According to r2SCAN, V13W3 (Amm2, orthorhombic) has an interband ε2 averaged over 800–2500 nm of 16.